net ALD reaction MoOCl₃(g) + 3/2 H₂(g) → Mo(s) + 3 HCl(g) + 1/2 O₂(g) | optB88-vdW//rev-vdW-DF2 (remark: this method missed its lab check, putting depositions too far uphill) | electronic reaction energy 3.14 eV | reaction free energy with each gas at 1 bar (200 °C) 2.63 eV | reaction free energy with each gas at 1 bar (300 °C) 2.53 eV | reaction free energy with each gas at 1 bar (400 °C) 2.42 eV